Computed values

crystal, space group, method, maximum phonon frequency [1/cm], frequency of the highest longitudinal optical (LO) mode at the Γ point [1/cm], phonon band center [1/cm], first-moment Debye temperature [K], widest gap in the phonon density of states [1/cm], vibrational zero-point energy [meV atom⁻¹]
BaCaAg2P2, P-3m1, r2SCAN meta-GGA, 291, 274, 143, 275, 0, 26.7
rubidium hexachlorostannate(IV), "Fm-3m, no. 225", r²SCAN+rVV10, 338, 334, 141, 271, 59, 26.3